First-principles data

r²SCAN gives Ti₅WRh₄ (P4/mmm) a plasma energy ħω_p of 4.16 eV, an rms band velocity at the Fermi level of 3.53 ×10⁵ m/s, an electrical resistivity times electron MFP of 10.6 ×10⁻¹⁶ Ω m², a minimum plasma frequency of 2.03 eV, a largest principal plasma frequency of 4.89 eV and a best-axis ρλ of 7.70 ×10⁻¹⁶ Ω m².
r²SCAN predicts that Sr3Pd4Si2 (C2/m) has a plasma energy ħω_p of 3.18 eV, an rms band velocity at the Fermi level of 4.30 ×10⁵ m/s, an electrical resistivity times electron MFP of 22.7 ×10⁻¹⁶ Ω m², a minimum plasma frequency of 1.67 eV, a largest principal plasma frequency of 4.03 eV and a best-axis ρλ of 14.3 ×10⁻¹⁶ Ω m².
r²SCAN predicts that ZrReSi (P-62m) has a plasma energy ħω_p of 2.25 eV, an rms band velocity at the Fermi level of 3.70 ×10⁵ m/s, an electrical resistivity times electron MFP of 37.8 ×10⁻¹⁶ Ω m², a minimum plasma frequency of 1.74 eV, a largest principal plasma frequency of 3.01 eV and a best-axis ρλ of 21.0 ×10⁻¹⁶ Ω m².
r²SCAN predicts that Y₂FeCo₃ (P6₃/mmc) has a plasma energy ħω_p of 3.16 eV, an rms band velocity at the Fermi level of 2.70 ×10⁵ m/s, an electrical resistivity times electron MFP of 16.4 ×10⁻¹⁶ Ω m², a minimum plasma frequency of 2.97 eV, a largest principal plasma frequency of 3.52 eV and a best-axis ρλ of 14.2 ×10⁻¹⁶ Ω m².
r²SCAN gives NpGa₄ (Imma) a plasma energy ħω_p of 2.97 eV, an rms band velocity at the Fermi level of 4.72 ×10⁵ m/s, an electrical resistivity times electron MFP of 28.3 ×10⁻¹⁶ Ω m², a minimum plasma frequency of 2.53 eV, a largest principal plasma frequency of 3.64 eV and a best-axis ρλ of 20.7 ×10⁻¹⁶ Ω m².
r²SCAN gives Zr2Co2Ga (Immm) a plasma energy ħω_p of 3.81 eV, an rms band velocity at the Fermi level of 3.67 ×10⁵ m/s, an electrical resistivity times electron MFP of 13.6 ×10⁻¹⁶ Ω m², a minimum plasma frequency of 2.94 eV, a largest principal plasma frequency of 4.37 eV and a best-axis ρλ of 10.9 ×10⁻¹⁶ Ω m².
r²SCAN gives NiRh₄Zn₅ (P4/mmm) a plasma energy ħω_p of 5.79 eV, an rms band velocity at the Fermi level of 6.38 ×10⁵ m/s, an electrical resistivity times electron MFP of 9.83 ×10⁻¹⁶ Ω m², a minimum plasma frequency of 4.47 eV, a largest principal plasma frequency of 6.35 eV and a best-axis ρλ of 7.99 ×10⁻¹⁶ Ω m².
r²SCAN gives Y₃MgIn₂ (Cmmm) a plasma energy ħω_p of 3.03 eV, an rms band velocity at the Fermi level of 4.01 ×10⁵ m/s, an electrical resistivity times electron MFP of 23.2 ×10⁻¹⁶ Ω m², a minimum plasma frequency of 2.21 eV, a largest principal plasma frequency of 3.45 eV and a best-axis ρλ of 17.8 ×10⁻¹⁶ Ω m².
r²SCAN+rVV10 gives SnSb₃Se₆ (P2₁/m) a plasma energy ħω_p of 1.37 eV, an rms band velocity at the Fermi level of 2.65 ×10⁵ m/s, an electrical resistivity times electron MFP of 75.0 ×10⁻¹⁶ Ω m², a minimum plasma frequency of 0.80 eV, a largest principal plasma frequency of 1.81 eV and a best-axis ρλ of 46.4 ×10⁻¹⁶ Ω m².
r²SCAN predicts that LaMn2B6 (Immm) has a plasma energy ħω_p of 2.69 eV, an rms band velocity at the Fermi level of 3.37 ×10⁵ m/s, an electrical resistivity times electron MFP of 24.4 ×10⁻¹⁶ Ω m², a minimum plasma frequency of 2.33 eV, a largest principal plasma frequency of 2.95 eV and a best-axis ρλ of 21.0 ×10⁻¹⁶ Ω m².
r²SCAN gives GdPd₂Al₃ (P6/mmm) a plasma energy ħω_p of 4.86 eV, an rms band velocity at the Fermi level of 6.35 ×10⁵ m/s, an electrical resistivity times electron MFP of 14.5 ×10⁻¹⁶ Ω m², a minimum plasma frequency of 4.76 eV, a largest principal plasma frequency of 5.05 eV and a best-axis ρλ of 14.1 ×10⁻¹⁶ Ω m².
r²SCAN gives Ca₆Ir₇Al₁₆ (Fm-3m) a plasma energy ħω_p of 2.17 eV, an rms band velocity at the Fermi level of 3.71 ×10⁵ m/s and an electrical resistivity times electron MFP of 42.3 ×10⁻¹⁶ Ω m².